Cd2Hg2S3Te (Pm), neutral mercury antisite on the tellurium site, vs. pure elements, 32 atoms/cell
functional: HSE
remark: doubtful: it includes the strain energy of another functional's geometry
energy of formation: 1.54 eV

MoCo5 (R-3c), neutral molybdenum vacancy, Mo-rich case, periodic cell with 36 atoms
functional: r²SCAN
energy of formation: 1.08 eV

MgHg4STe4 (Imm2), neutral sulfur vacancy, vs. pure elements, 50 atoms/cell
functional: r2SCAN+D4
energy of formation: 1.84 eV

scheelite-type YVO4, neutral yttrium antisite on the vanadium site, vs. pure elements, 24 atoms/cell
functional: OFR2
remark: doubtful: it includes the strain energy of another functional's geometry
energy of formation: 3.09 eV

CaMn4Al8 (Immm), neutral aluminum vacancy (12-fold site), vs. pure elements, 26 atoms/cell
functional: r²SCAN
remark: doubtful: the cells may be in different spin or electronic states, so their differences needn't come from the stated change
energy of formation: -0.11 eV

VCuGa2 (P4/mmm), neutral vanadium antisite on the copper site, vs. pure elements, 32 atoms/cell
functional: DFT-LDA
remark: doubtful: it includes the strain energy of another functional's geometry
energy of formation: 0.52 eV

Rh4Ni (I4/mmm), neutral carbon interstitial defect, Rh-rich case, periodic cell with 25 atoms
functional: PET-OMat-S (machine-learned potential)
energy of formation: 0.56 eV

NiTeO4 (P-1), neutral Te-on-Ni antisite, 36-atom cell, from the pure elements
functional: r²SCAN
remark: doubtful: the cell's symmetry or starting geometry may have kept it from a lower structure
energy of formation: 4.40 eV

Lu2Si2O7 (P41212), neutral oxygen vacancy (site 2 of 4), vs. pure elements, 44 atoms/cell
functional: PBEsol+D3
remark: doubtful: it includes the strain energy of another functional's geometry
energy of formation: 6.34 eV

Pb2CdSn2S5 (C2/m), neutral tin antisite on the lead site, vs. pure elements, 30 atoms/cell
functional: r²SCAN
remark: doubtful: the cells may differ in a second way, such as a distortion that only some of them made, so their differences needn't come from the stated change
energy of formation: 0.49 eV

Hf2TiCrN4 (I-4m2), neutral Cr-on-Ti antisite, 32-atom cell, from the pure elements
functional: GGA-PBEsol
energy of formation: 2.74 eV

ScTiIrCo (F-43m), neutral scandium antisite on the iridium site, vs. pure elements, 32 atoms/cell
functional: SevenNet-0 (machine-learned potential)
energy of formation: 2.77 eV